Relaxed structures from a DFT study of these cases:
- MoCl5 adsorbed on GaN(0001), with OH on three in four of the top Ga atoms and H2O on the rest
- the reaction O-H* + MoCl5 → O-MoCl4* + HCl on GaN(0001), with OH on three in four of the top Ga atoms and H2O on the rest
- the reaction MoCl5 → MoCl5* (in which the surface's O-H bond parts) on GaN(0001), with OH on three in four of the top Ga atoms and H2O on the rest

They can include metastable forms and reference structures, such as a clean host or a free molecule. Learned potentials proposed many of the starting structures, and made any amorphous part.

A slab (Ga48H24N48O12), relaxed in r2SCAN+rVV10 with the first 57 atoms held:
132
Lattice="11.0056 0 0 -5.5028 9.5311 0 0 0 30" pbc="T T F"
H 1.828 0.011 6
H -0.904 1.588 6.001
H 1.827 3.166 6.001
H 7.331 3.188 6
H 4.599 4.765 6.001
H 7.33 6.343 6
H 1.828 6.365 6.001
H -0.904 7.942 6.001
H 1.828 9.52 6.001
N 7.339 0.003 7.021
N 4.586 1.588 6.954
N 10.085 1.588 7.021
N 1.836 3.18 7.021
N 7.339 3.174 7.02
N -0.917 4.766 6.954
N 4.582 4.765 7.021
N -3.667 6.357 7.02
N 1.836 6.351 7.021
N -0.921 7.942 7.021
N 4.586 7.942 6.954
N -3.667 9.528 7.02
Ga 3.708 0.068 7.604
Ga 0.917 1.588 7.64
Ga 6.341 1.589 7.604
Ga 3.708 3.109 7.604
Ga -1.795 3.245 7.604
Ga 0.839 4.766 7.604
Ga 6.42 4.765 7.64
Ga -1.795 6.286 7.604
Ga 3.708 6.422 7.604
Ga 0.917 7.942 7.64
Ga 6.342 7.943 7.604
Ga 3.708 9.463 7.604
N 3.668 0 9.56
N 9.171 0 9.56
N 0.917 1.588 9.56
N 6.42 1.588 9.56
N -1.834 3.177 9.56
N 3.668 3.177 9.56
N 0.917 4.766 9.56
N 6.42 4.766 9.56
N -1.834 6.354 9.56
N 3.668 6.354 9.56
N -4.586 7.943 9.56
N 0.917 7.943 9.56
Ga 1.834 0 10.198
Ga 7.337 0 10.198
Ga -0.917 1.588 10.198
Ga 4.586 1.588 10.198
Ga 1.834 3.177 10.198
Ga 7.337 3.177 10.198
Ga -0.917 4.766 10.198
Ga 4.586 4.766 10.198
Ga -3.668 6.354 10.198
Ga 1.834 6.354 10.198
Ga -0.917 7.943 10.198
Ga 4.586 7.943 10.198
N 1.82 0.002 12.143
N 7.34 0.003 12.145
N -0.925 1.605 12.132
N 4.569 1.59 12.123
N 1.817 3.169 12.147
N 7.342 3.173 12.133
N -0.918 4.759 12.149
N 4.592 4.766 12.142
N -3.655 6.334 12.139
N 4.597 7.933 12.125
N 1.827 6.372 12.162
N -0.892 7.952 12.153
Ga 3.662 0.004 12.767
Ga 9.195 0.004 12.766
Ga 0.879 1.582 12.819
Ga 6.403 1.6 12.769
Ga 3.658 3.177 12.758
Ga 9.16 3.174 12.84
Ga 6.434 4.739 12.808
Ga 0.913 4.77 12.785
Ga -1.815 6.358 12.775
Ga 3.672 6.362 12.776
Ga 6.429 7.92 12.761
Ga 0.936 7.972 12.848
N 3.64 0.005 14.709
N 6.327 1.592 14.676
N 3.642 3.194 14.705
N 6.438 4.715 14.748
N 0.927 4.775 14.744
N -1.795 6.381 14.719
N 3.683 6.358 14.727
N -4.545 7.89 14.709
N 3.737 9.488 14.665
N 0.852 1.57 14.768
N -1.85 3.205 14.782
N 0.958 8.001 14.864
Ga 4.541 1.599 15.327
Ga 1.807 3.153 15.281
Ga 4.607 4.76 15.26
Ga -3.635 6.296 15.289
Ga 4.625 7.94 15.324
Ga -3.699 9.526 15.265
Ga 7.432 0.139 15.375
Ga -0.913 4.776 15.352
Ga 1.862 6.358 15.381
Ga -0.919 7.984 15.373
Ga 9.899 1.574 15.612
Ga 7.357 2.996 15.571
O 8.13 1.326 16.633
O 5.001 8.105 17.134
O 4.235 1.746 17.165
O 1.956 2.964 17.212
O 4.333 4.906 17.185
O -0.881 5.104 17.201
O -3.409 6.004 17.211
O 2.129 6.15 17.22
O -1.228 8.22 17.202
O -3.676 9.24 17.208
O -0.347 2.073 17.289
O 6.816 3.649 17.262
H -2.439 5.806 17.348
H 2.769 2.379 17.363
H 7.19 5.046 17.379
H 3.392 5.296 17.371
H -4.526 8.731 17.412
H -2.855 8.708 17.415
H 1.074 2.477 17.451
H 4.395 0.9 17.605
H -0.787 4.246 17.643
H 1.339 5.749 17.609
H 4.529 4.079 17.652
H -0.894 7.484 17.728
H 4.256 8.075 17.741
H 7.118 2.973 17.881
H -0.956 1.734 17.953

A slab (Ga48H24N48O12), relaxed in r2SCAN+rVV10 with the first 57 atoms held:
132
Lattice="11.0056 0 0 -5.5028 9.5311 0 0 0 30" pbc="T T F"
H 1.828 0.011 6
H -0.904 1.588 6.001
H 1.827 3.166 6.001
H 7.331 3.188 6
H 4.599 4.765 6.001
H 7.33 6.343 6
H 1.828 6.365 6.001
H -0.904 7.942 6.001
H 1.828 9.52 6.001
N 7.339 0.003 7.021
N 4.586 1.588 6.954
N 10.085 1.588 7.021
N 1.836 3.18 7.021
N 7.339 3.174 7.02
N -0.917 4.766 6.954
N 4.582 4.765 7.021
N -3.667 6.357 7.02
N 1.836 6.351 7.021
N -0.921 7.942 7.021
N 4.586 7.942 6.954
N -3.667 9.528 7.02
Ga 3.708 0.068 7.604
Ga 0.917 1.588 7.64
Ga 6.341 1.589 7.604
Ga 3.708 3.109 7.604
Ga -1.795 3.245 7.604
Ga 0.839 4.766 7.604
Ga 6.42 4.765 7.64
Ga -1.795 6.286 7.604
Ga 3.708 6.422 7.604
Ga 0.917 7.942 7.64
Ga 6.342 7.943 7.604
Ga 3.708 9.463 7.604
N 3.668 0 9.56
N 9.171 0 9.56
N 0.917 1.588 9.56
N 6.42 1.588 9.56
N -1.834 3.177 9.56
N 3.668 3.177 9.56
N 0.917 4.766 9.56
N 6.42 4.766 9.56
N -1.834 6.354 9.56
N 3.668 6.354 9.56
N -4.586 7.943 9.56
N 0.917 7.943 9.56
Ga 1.834 0 10.198
Ga 7.337 0 10.198
Ga -0.917 1.588 10.198
Ga 4.586 1.588 10.198
Ga 1.834 3.177 10.198
Ga 7.337 3.177 10.198
Ga -0.917 4.766 10.198
Ga 4.586 4.766 10.198
Ga -3.668 6.354 10.198
Ga 1.834 6.354 10.198
Ga -0.917 7.943 10.198
Ga 4.586 7.943 10.198
N 4.589 1.593 12.137
N 10.082 1.585 12.145
N 1.828 3.171 12.129
N 7.335 3.177 12.137
N -0.916 4.777 12.136
N 4.584 4.77 12.144
N 7.332 6.337 12.137
N -0.911 7.945 12.144
N 4.584 7.952 12.15
N -3.66 9.528 12.129
N 1.837 6.358 12.15
N 1.832 9.525 12.154
Ga 3.677 0.007 12.791
Ga 9.163 0.001 12.809
Ga 0.92 1.578 12.769
Ga 6.419 1.59 12.8
Ga -1.834 3.193 12.771
Ga 3.662 3.175 12.78
Ga 0.916 4.758 12.775
Ga 6.414 4.752 12.805
Ga -1.841 6.362 12.791
Ga 3.676 6.361 12.791
Ga -4.574 7.937 12.768
Ga 0.913 7.942 12.814
N 3.683 0.015 14.729
N 0.917 1.566 14.697
N 6.421 1.589 14.735
N -1.821 3.205 14.706
N 3.645 3.18 14.709
N 0.922 4.752 14.714
N -1.855 6.365 14.731
N -4.564 7.932 14.692
N 9.167 0.009 14.797
N 6.402 4.731 14.753
N 3.683 6.381 14.759
N 0.913 7.926 14.774
Ga -0.903 1.619 15.289
Ga 1.836 6.336 15.31
Ga 4.627 7.958 15.337
Ga -3.648 9.527 15.348
Ga 7.306 0.003 15.442
Ga 4.581 1.611 15.383
Ga 1.827 3.157 15.361
Ga 7.356 3.155 15.385
Ga 4.565 4.748 15.376
Ga -0.911 4.794 15.36
Ga 7.32 6.334 15.368
Ga -0.944 7.951 15.407
O 7.235 0.154 17.249
O -0.75 1.895 17.194
O 4.416 1.922 17.183
O 1.541 3.025 17.193
O 7.725 3.158 17.202
O 4.209 4.832 17.193
O -0.656 5.047 17.169
O 1.951 6.027 17.225
O 7.06 6.304 17.199
O 5.037 7.94 17.243
O -1.033 8.162 17.223
O -3.865 9.494 17.18
H 0.15 2.401 17.353
H 2.823 5.483 17.375
H 5.639 7.137 17.385
H 5.742 8.664 17.378
H 2.181 2.388 17.549
H 9.469 2.424 17.469
H 6.996 5.392 17.518
H 1.174 5.491 17.505
H 7.222 2.452 17.635
H 4.264 3.932 17.558
H -1.015 7.292 17.643
H -3.121 9.009 17.572
H 1.126 9.032 17.623
H 4.744 1.179 17.704
H -1.442 4.875 17.699

A slab (Cl4Ga48H23MoN48O12, net moment 1 μB), relaxed in r2SCAN+rVV10 with the first 57 atoms held:
136
Lattice="11.0056 0 0 -5.5028 9.5311 0 0 0 30" pbc="T T F"
H 1.828 0.011 6
H -0.904 1.588 6.001
H 1.827 3.166 6.001
H 7.331 3.188 6
H 4.599 4.765 6.001
H 7.33 6.343 6
H 1.828 6.365 6.001
H -0.904 7.942 6.001
H 1.828 9.52 6.001
N 7.339 0.003 7.021
N 4.586 1.588 6.954
N 10.085 1.588 7.021
N 1.836 3.18 7.021
N 7.339 3.174 7.02
N -0.917 4.766 6.954
N 4.582 4.765 7.021
N -3.667 6.357 7.02
N 1.836 6.351 7.021
N -0.921 7.942 7.021
N 4.586 7.942 6.954
N -3.667 9.528 7.02
Ga 3.708 0.068 7.604
Ga 0.917 1.588 7.64
Ga 6.341 1.589 7.604
Ga 3.708 3.109 7.604
Ga -1.795 3.245 7.604
Ga 0.839 4.766 7.604
Ga 6.42 4.765 7.64
Ga -1.795 6.286 7.604
Ga 3.708 6.422 7.604
Ga 0.917 7.942 7.64
Ga 6.342 7.943 7.604
Ga 3.708 9.463 7.604
N 3.668 0 9.56
N 9.171 0 9.56
N 0.917 1.588 9.56
N 6.42 1.588 9.56
N -1.834 3.177 9.56
N 3.668 3.177 9.56
N 0.917 4.766 9.56
N 6.42 4.766 9.56
N -1.834 6.354 9.56
N 3.668 6.354 9.56
N -4.586 7.943 9.56
N 0.917 7.943 9.56
Ga 1.834 0 10.198
Ga 7.337 0 10.198
Ga -0.917 1.588 10.198
Ga 4.586 1.588 10.198
Ga 1.834 3.177 10.198
Ga 7.337 3.177 10.198
Ga -0.917 4.766 10.198
Ga 4.586 4.766 10.198
Ga -3.668 6.354 10.198
Ga 1.834 6.354 10.198
Ga -0.917 7.943 10.198
Ga 4.586 7.943 10.198
N -0.914 1.585 12.129
N 7.333 3.174 12.139
N -0.913 4.773 12.143
N 4.59 4.758 12.134
N 1.829 6.354 12.135
N 7.317 6.355 12.139
N -0.919 7.948 12.142
N 4.586 7.953 12.13
N -3.65 9.528 12.147
N 1.831 9.515 12.146
N 4.593 1.595 12.159
N 1.832 3.183 12.152
Ga 3.688 0.007 12.813
Ga 0.919 1.578 12.767
Ga 6.436 1.574 12.803
Ga 3.67 3.184 12.793
Ga 9.171 3.175 12.754
Ga 0.92 4.782 12.804
Ga 6.417 4.761 12.796
Ga -1.854 6.363 12.761
Ga 3.673 6.361 12.767
Ga 0.91 7.927 12.807
Ga 6.404 7.952 12.806
Ga 3.668 9.528 12.793
N 9.178 0.031 14.73
N 0.92 1.572 14.696
N 6.464 1.553 14.749
N -1.828 3.181 14.688
N 6.425 4.747 14.746
N 3.691 6.347 14.661
N -1.873 6.355 14.693
N 0.882 7.893 14.746
N 6.395 7.971 14.743
N 3.724 0.02 14.794
N 3.654 3.188 14.769
N 0.911 4.785 14.785
Ga -0.919 1.6 15.312
Ga 1.806 3.16 15.298
Ga -0.952 4.775 15.26
Ga 1.86 0.007 15.365
Ga 4.646 1.635 15.379
Ga 7.358 3.16 15.37
Ga 4.596 4.8 15.355
Ga 7.305 6.367 15.356
Ga -0.93 7.9 15.384
Ga 1.86 9.428 15.427
Ga 1.919 6.394 15.471
Ga 4.522 7.949 15.492
O 2.838 7.889 16.569
O 4.97 2.374 17.15
O 4.39 5.353 17.103
O 2.054 0.374 17.185
O -0.652 1.69 17.155
O 1.495 2.902 17.226
O 7.556 3.232 17.193
O -1.275 4.707 17.194
O -3.774 6.542 17.193
O -1.156 7.44 17.187
H 0.503 2.488 17.31
O 1.947 5.631 17.336
H -2.157 4.217 17.379
H 2.986 5.504 17.44
H 6.082 7.533 17.44
O 5.295 8.189 17.365
H 1.995 2.07 17.469
H 1.57 4.754 17.526
H -1.317 5.647 17.498
H -2.943 6.939 17.504
H 2.91 7.907 17.529
Cl 6.503 0.098 17.608
H 5.67 9.071 17.553
H -2.762 9.38 17.614
H 9.593 1.874 17.733
H 5.015 5.094 17.799
H -0.59 7.933 17.793
Mo 6.207 2.477 18.445
Cl 6.054 4.497 19.533
Cl 8.109 1.783 19.667
Cl 4.797 1.507 20.055

A slab (Cl4Ga48H23MoN48O12, net moment 1 μB), relaxed in r2SCAN+rVV10 with the first 57 atoms held:
136
Lattice="11.0056 0 0 -5.5028 9.5311 0 0 0 30" pbc="T T F"
H 1.828 0.011 6
H -0.904 1.588 6.001
H 1.827 3.166 6.001
H 7.331 3.188 6
H 4.599 4.765 6.001
H 7.33 6.343 6
H 1.828 6.365 6.001
H -0.904 7.942 6.001
H 1.828 9.52 6.001
N 7.339 0.003 7.021
N 4.586 1.588 6.954
N 10.085 1.588 7.021
N 1.836 3.18 7.021
N 7.339 3.174 7.02
N -0.917 4.766 6.954
N 4.582 4.765 7.021
N -3.667 6.357 7.02
N 1.836 6.351 7.021
N -0.921 7.942 7.021
N 4.586 7.942 6.954
N -3.667 9.528 7.02
Ga 3.708 0.068 7.604
Ga 0.917 1.588 7.64
Ga 6.341 1.589 7.604
Ga 3.708 3.109 7.604
Ga -1.795 3.245 7.604
Ga 0.839 4.766 7.604
Ga 6.42 4.765 7.64
Ga -1.795 6.286 7.604
Ga 3.708 6.422 7.604
Ga 0.917 7.942 7.64
Ga 6.342 7.943 7.604
Ga 3.708 9.463 7.604
N 3.668 0 9.56
N 9.171 0 9.56
N 0.917 1.588 9.56
N 6.42 1.588 9.56
N -1.834 3.177 9.56
N 3.668 3.177 9.56
N 0.917 4.766 9.56
N 6.42 4.766 9.56
N -1.834 6.354 9.56
N 3.668 6.354 9.56
N -4.586 7.943 9.56
N 0.917 7.943 9.56
Ga 1.834 0 10.198
Ga 7.337 0 10.198
Ga -0.917 1.588 10.198
Ga 4.586 1.588 10.198
Ga 1.834 3.177 10.198
Ga 7.337 3.177 10.198
Ga -0.917 4.766 10.198
Ga 4.586 4.766 10.198
Ga -3.668 6.354 10.198
Ga 1.834 6.354 10.198
Ga -0.917 7.943 10.198
Ga 4.586 7.943 10.198
N -0.921 1.599 12.137
N 1.834 3.177 12.139
N 7.334 3.173 12.148
N -0.912 4.767 12.146
N 4.584 4.759 12.125
N 1.824 6.36 12.132
N 7.327 6.352 12.14
N -0.917 7.944 12.141
N 4.589 7.956 12.131
N -3.663 9.527 12.145
N 4.601 1.589 12.154
N 1.835 9.516 12.154
Ga 3.678 0.001 12.788
Ga 9.179 0.005 12.798
Ga 0.913 1.584 12.769
Ga 6.439 1.573 12.807
Ga -1.837 3.188 12.793
Ga 3.668 3.177 12.776
Ga 0.926 4.775 12.802
Ga 6.408 4.763 12.78
Ga -1.84 6.354 12.778
Ga 3.668 6.364 12.755
Ga 0.908 7.931 12.815
Ga 6.407 7.942 12.804
N 3.688 6.352 14.645
N 3.695 0.017 14.748
N 9.201 0.04 14.738
N 0.912 1.582 14.698
N 3.665 3.166 14.738
N 0.945 4.776 14.747
N 6.394 4.755 14.72
N -1.852 6.352 14.712
N 6.462 1.553 14.78
N -1.854 3.209 14.752
N 0.876 7.917 14.767
N 6.405 7.945 14.753
Ga 1.842 0.007 15.333
Ga -0.916 1.624 15.35
Ga 4.617 1.604 15.325
Ga 1.825 3.166 15.307
Ga 4.56 4.793 15.335
Ga 7.324 6.339 15.336
Ga 7.317 3.187 15.356
Ga -0.905 4.79 15.364
Ga -0.949 7.923 15.39
Ga 1.889 9.433 15.427
Ga 1.915 6.405 15.461
Ga 4.536 7.934 15.48
O 2.896 7.879 16.564
O 4.129 5.165 17.074
O 1.968 0.191 17.186
O -0.662 1.748 17.18
O 4.732 2.042 17.219
O 1.62 2.825 17.228
O 7.058 3.357 17.23
O -0.753 4.801 17.208
O 7.268 6.153 17.193
O -1.328 7.757 17.205
H 0.624 2.527 17.338
O 1.605 5.793 17.324
H 2.044 1.944 17.419
H 0.783 5.215 17.427
O 5.357 8.031 17.396
H 7.231 4.292 17.49
H 2.46 5.336 17.535
H 5.949 7.237 17.501
H 2.988 7.819 17.519
H -5.02 8.788 17.512
H -2.786 9.182 17.492
H -1.128 5.624 17.553
H -2.991 6.648 17.57
Cl 6.782 0.141 17.706
H 9.622 2.131 17.697
H 4.648 4.802 17.802
H -0.677 8.17 17.786
Mo 5.823 2.243 18.605
Cl 5.233 4.176 19.709
Cl 7.815 2.129 19.814
Cl 4.611 0.958 20.07

A slab (Ga48H24N48O12), relaxed in r2SCAN+rVV10 with the first 57 atoms held:
132
Lattice="11.0056 0 0 -5.5028 9.5311 0 0 0 30" pbc="T T F"
H 1.828 0.011 6
H -0.904 1.588 6.001
H 1.827 3.166 6.001
H 7.331 3.188 6
H 4.599 4.765 6.001
H 7.33 6.343 6
H 1.828 6.365 6.001
H -0.904 7.942 6.001
H 1.828 9.52 6.001
N 7.339 0.003 7.021
N 4.586 1.588 6.954
N 10.085 1.588 7.021
N 1.836 3.18 7.021
N 7.339 3.174 7.02
N -0.917 4.766 6.954
N 4.582 4.765 7.021
N -3.667 6.357 7.02
N 1.836 6.351 7.021
N -0.921 7.942 7.021
N 4.586 7.942 6.954
N -3.667 9.528 7.02
Ga 3.708 0.068 7.604
Ga 0.917 1.588 7.64
Ga 6.341 1.589 7.604
Ga 3.708 3.109 7.604
Ga -1.795 3.245 7.604
Ga 0.839 4.766 7.604
Ga 6.42 4.765 7.64
Ga -1.795 6.286 7.604
Ga 3.708 6.422 7.604
Ga 0.917 7.942 7.64
Ga 6.342 7.943 7.604
Ga 3.708 9.463 7.604
N 3.668 0 9.56
N 9.171 0 9.56
N 0.917 1.588 9.56
N 6.42 1.588 9.56
N -1.834 3.177 9.56
N 3.668 3.177 9.56
N 0.917 4.766 9.56
N 6.42 4.766 9.56
N -1.834 6.354 9.56
N 3.668 6.354 9.56
N -4.586 7.943 9.56
N 0.917 7.943 9.56
Ga 1.834 0 10.198
Ga 7.337 0 10.198
Ga -0.917 1.588 10.198
Ga 4.586 1.588 10.198
Ga 1.834 3.177 10.198
Ga 7.337 3.177 10.198
Ga -0.917 4.766 10.198
Ga 4.586 4.766 10.198
Ga -3.668 6.354 10.198
Ga 1.834 6.354 10.198
Ga -0.917 7.943 10.198
Ga 4.586 7.943 10.198
N -0.905 1.595 12.14
N 4.585 1.596 12.139
N 7.346 3.184 12.119
N -0.916 4.777 12.138
N 1.832 6.353 12.143
N 7.324 6.35 12.138
N -0.917 7.95 12.145
N 4.583 7.949 12.14
N -3.663 9.527 12.145
N 1.829 9.515 12.125
N 1.839 3.167 12.165
N 4.577 4.754 12.156
Ga 3.678 0.019 12.811
Ga 9.159 0.015 12.769
Ga 0.924 1.57 12.807
Ga 6.429 1.589 12.764
Ga -1.832 3.186 12.779
Ga 3.677 3.155 12.839
Ga 0.912 4.765 12.787
Ga 6.421 4.751 12.781
Ga -1.847 6.362 12.776
Ga 3.668 6.36 12.773
Ga 0.914 7.939 12.796
Ga 6.417 7.943 12.786
N 3.684 0.025 14.748
N 9.155 0.029 14.702
N 6.466 1.594 14.65
N -1.817 3.197 14.711
N 6.414 4.734 14.719
N 0.905 4.768 14.738
N -1.871 6.373 14.718
N 3.67 6.374 14.727
N 6.395 7.932 14.739
N 0.937 1.549 14.77
N 3.673 3.153 14.84
N 0.906 7.925 14.754
Ga -0.922 1.605 15.342
Ga 1.816 3.164 15.323
Ga 4.594 4.765 15.306
Ga -0.933 7.963 15.308
Ga 4.561 7.988 15.29
Ga 7.3 0.034 15.381
Ga 7.351 3.137 15.376
Ga -0.945 4.785 15.361
Ga 7.301 6.331 15.356
Ga 1.833 6.35 15.373
Ga -3.631 9.487 15.416
Ga 4.699 1.547 15.586
O 5.335 1.276 17.194
O -0.719 1.712 17.191
O 1.424 3.194 17.241
O 7.532 3.156 17.2
O -1.064 5.04 17.197
O 4.569 5.105 17.223
O 2.071 6.032 17.197
O 6.937 6.29 17.191
O -1.076 7.734 17.243
O 4.36 8.317 17.238
O -3.472 9.137 17.221
O 2.058 9.236 17.178
H 0.566 2.662 17.401
H 3.715 5.58 17.437
H 5.375 5.675 17.414
H -1.256 6.77 17.442
H -3.888 8.289 17.444
H 3.384 8.722 17.374
H 6.771 2.601 17.508
H 1.294 4.118 17.54
H -1.83 8.316 17.528
H 4.939 9.057 17.508
H 6.799 0.203 17.579
H 9.443 2.01 17.573
H -1.693 4.408 17.576
H 7.348 5.502 17.58
H 1.777 6.783 17.729

A slab (Cl4Ga48H23MoN48O12, net moment 1 μB), relaxed in r2SCAN+rVV10 with the first 57 atoms held:
136
Lattice="11.0056 0 0 -5.5028 9.5311 0 0 0 30" pbc="T T F"
H 1.828 0.011 6
H -0.904 1.588 6.001
H 1.827 3.166 6.001
H 7.331 3.188 6
H 4.599 4.765 6.001
H 7.33 6.343 6
H 1.828 6.365 6.001
H -0.904 7.942 6.001
H 1.828 9.52 6.001
N 7.339 0.003 7.021
N 4.586 1.588 6.954
N 10.085 1.588 7.021
N 1.836 3.18 7.021
N 7.339 3.174 7.02
N -0.917 4.766 6.954
N 4.582 4.765 7.021
N -3.667 6.357 7.02
N 1.836 6.351 7.021
N -0.921 7.942 7.021
N 4.586 7.942 6.954
N -3.667 9.528 7.02
Ga 3.708 0.068 7.604
Ga 0.917 1.588 7.64
Ga 6.341 1.589 7.604
Ga 3.708 3.109 7.604
Ga -1.795 3.245 7.604
Ga 0.839 4.766 7.604
Ga 6.42 4.765 7.64
Ga -1.795 6.286 7.604
Ga 3.708 6.422 7.604
Ga 0.917 7.942 7.64
Ga 6.342 7.943 7.604
Ga 3.708 9.463 7.604
N 3.668 0 9.56
N 9.171 0 9.56
N 0.917 1.588 9.56
N 6.42 1.588 9.56
N -1.834 3.177 9.56
N 3.668 3.177 9.56
N 0.917 4.766 9.56
N 6.42 4.766 9.56
N -1.834 6.354 9.56
N 3.668 6.354 9.56
N -4.586 7.943 9.56
N 0.917 7.943 9.56
Ga 1.834 0 10.198
Ga 7.337 0 10.198
Ga -0.917 1.588 10.198
Ga 4.586 1.588 10.198
Ga 1.834 3.177 10.198
Ga 7.337 3.177 10.198
Ga -0.917 4.766 10.198
Ga 4.586 4.766 10.198
Ga -3.668 6.354 10.198
Ga 1.834 6.354 10.198
Ga -0.917 7.943 10.198
Ga 4.586 7.943 10.198
N -0.911 1.595 12.127
N 1.838 3.173 12.145
N 7.337 3.163 12.142
N -0.916 4.776 12.131
N 4.583 4.764 12.149
N 7.336 6.338 12.128
N 1.828 6.363 12.14
N 4.585 7.95 12.13
N -3.661 9.525 12.134
N 4.59 1.595 12.167
N -0.914 7.948 12.151
N 1.821 9.527 12.152
Ga 3.668 0.001 12.803
Ga 9.168 0.013 12.766
Ga 0.918 1.575 12.779
Ga 6.427 1.585 12.823
Ga -1.825 3.189 12.777
Ga 3.664 3.18 12.799
Ga 0.912 4.77 12.78
Ga 6.428 4.752 12.783
Ga -1.839 6.356 12.792
Ga 3.663 6.368 12.769
Ga 0.912 7.938 12.831
Ga 6.425 7.93 12.764
N 9.175 0.022 14.692
N 0.925 1.566 14.705
N -1.815 3.196 14.701
N 6.423 4.733 14.714
N 0.917 4.765 14.711
N -1.854 6.356 14.722
N 3.674 6.384 14.71
N 6.426 7.916 14.688
N 3.664 0.019 14.76
N 6.426 1.58 14.811
N 3.66 3.194 14.802
N 0.91 7.924 14.79
Ga -0.915 1.604 15.332
Ga 4.583 1.587 15.348
Ga 1.794 3.174 15.325
Ga 4.602 4.804 15.297
Ga 4.601 7.973 15.277
Ga 7.383 3.181 15.4
Ga -0.914 4.781 15.387
Ga 1.848 6.33 15.404
Ga 7.331 6.343 15.37
Ga -0.945 7.931 15.42
Ga -3.681 9.509 15.38
Ga 1.864 9.501 15.423
O -0.699 1.755 17.164
O 1.521 2.813 17.162
O 7.834 3.343 17.171
O -0.731 5.065 17.187
O 4.758 5.061 17.187
O 2.215 5.985 17.166
O 6.991 6.233 17.195
O -1.192 8.111 17.203
O 4.714 8.206 17.18
O -3.99 9.317 17.174
O 2.348 9.431 17.18
O 4.576 1.702 17.321
H 0.56 2.386 17.347
H 5.626 5.622 17.354
H 3.919 8.749 17.446
H 5.613 8.69 17.366
H 9.499 2.143 17.541
H 3.933 5.487 17.53
H 7.553 5.539 17.57
H -3.277 8.798 17.581
H -1.342 4.501 17.677
H 1.415 5.753 17.657
H -1.05 7.268 17.656
H 7.179 3.12 17.847
H 1.66 9.283 17.843
H 1.91 3.27 17.934
Mo 4.521 1.734 19.055
Cl 3.175 3.608 19.581
Cl 0.366 9.51 19.736
Cl 2.803 0.524 19.934
Cl 6.218 3.09 19.865

A slab (Cl5Ga48H24MoN48O12, net moment 1 μB), relaxed in r2SCAN+rVV10 with the first 57 atoms held:
138
Lattice="11.0056 0 0 -5.5028 9.5311 0 0 0 30" pbc="T T F"
H 1.828 0.011 6
H -0.904 1.588 6.001
H 1.827 3.166 6.001
H 7.331 3.188 6
H 4.599 4.765 6.001
H 7.33 6.343 6
H 1.828 6.365 6.001
H -0.904 7.942 6.001
H 1.828 9.52 6.001
N 7.339 0.003 7.021
N 4.586 1.588 6.954
N 10.085 1.588 7.021
N 1.836 3.18 7.021
N 7.339 3.174 7.02
N -0.917 4.766 6.954
N 4.582 4.765 7.021
N -3.667 6.357 7.02
N 1.836 6.351 7.021
N -0.921 7.942 7.021
N 4.586 7.942 6.954
N -3.667 9.528 7.02
Ga 3.708 0.068 7.604
Ga 0.917 1.588 7.64
Ga 6.341 1.589 7.604
Ga 3.708 3.109 7.604
Ga -1.795 3.245 7.604
Ga 0.839 4.766 7.604
Ga 6.42 4.765 7.64
Ga -1.795 6.286 7.604
Ga 3.708 6.422 7.604
Ga 0.917 7.942 7.64
Ga 6.342 7.943 7.604
Ga 3.708 9.463 7.604
N 3.668 0 9.56
N 9.171 0 9.56
N 0.917 1.588 9.56
N 6.42 1.588 9.56
N -1.834 3.177 9.56
N 3.668 3.177 9.56
N 0.917 4.766 9.56
N 6.42 4.766 9.56
N -1.834 6.354 9.56
N 3.668 6.354 9.56
N -4.586 7.943 9.56
N 0.917 7.943 9.56
Ga 1.834 0 10.198
Ga 7.337 0 10.198
Ga -0.917 1.588 10.198
Ga 4.586 1.588 10.198
Ga 1.834 3.177 10.198
Ga 7.337 3.177 10.198
Ga -0.917 4.766 10.198
Ga 4.586 4.766 10.198
Ga -3.668 6.354 10.198
Ga 1.834 6.354 10.198
Ga -0.917 7.943 10.198
Ga 4.586 7.943 10.198
N 7.335 -0.001 12.148
N -0.916 1.586 12.126
N 1.839 3.184 12.141
N 7.329 3.163 12.147
N -0.907 4.777 12.127
N 4.586 4.759 12.145
N 7.319 6.348 12.137
N 1.84 6.364 12.129
N 4.583 7.949 12.134
N -0.919 7.95 12.142
N -3.663 9.524 12.146
N 4.591 1.586 12.172
Ga -1.827 3.188 12.743
Ga 3.667 -0.001 12.806
Ga 0.92 1.589 12.754
Ga 6.428 1.57 12.835
Ga 3.667 3.179 12.805
Ga 0.929 4.787 12.791
Ga 6.418 4.755 12.795
Ga -1.849 6.354 12.757
Ga 3.673 6.363 12.79
Ga 0.922 7.938 12.792
Ga 6.401 7.939 12.809
Ga 3.668 9.527 12.794
N 9.178 0.033 14.732
N 0.918 1.589 14.679
N -1.81 3.203 14.666
N 6.429 4.732 14.743
N 0.938 4.802 14.727
N -1.862 6.348 14.685
N 3.69 6.35 14.705
N 0.892 7.926 14.717
N 6.385 7.939 14.743
N 6.433 1.551 14.828
N 3.656 3.169 14.782
N -1.838 9.526 14.805
Ga -0.91 1.61 15.242
Ga 1.792 3.178 15.336
Ga -0.908 4.786 15.303
Ga -0.924 7.904 15.293
Ga 4.584 1.591 15.387
Ga 7.383 3.17 15.358
Ga 4.598 4.783 15.351
Ga 7.321 6.354 15.36
Ga -3.705 9.529 15.358
Ga 1.894 6.403 15.468
Ga 4.511 7.942 15.5
Ga 1.858 9.436 15.499
O 2.736 8.011 16.585
O 7.914 3.235 17.121
O -0.935 5.091 17.144
O 4.447 5.168 17.14
O -0.644 7.513 17.136
O 1.519 0.302 17.154
O 9.938 1.784 17.163
O 1.325 3.199 17.159
O -3.684 6.492 17.188
O 4.334 1.762 17.31
H 9.1 2.417 17.307
O 2.011 5.67 17.303
H -0.775 6.469 17.295
H 1.685 4.727 17.395
H 3.027 5.539 17.428
O 5.225 8.001 17.36
H 5.834 8.807 17.428
H -0.241 2.224 17.461
H 5.881 7.253 17.485
H 2.741 8.021 17.548
H -3.284 5.725 17.618
H 1.82 2.555 17.688
H -0.33 4.541 17.653
H 7.259 3.126 17.828
H 4.946 4.683 17.816
H -3.329 9.464 17.773
Cl 6.755 0.446 17.913
H -1.069 8.019 17.868
Mo 4.706 1.568 19.039
Cl -1.977 9.011 19.305
Cl 5.882 3.617 19.355
Cl 2.876 2.578 19.98
Cl 5.864 0.862 20.903
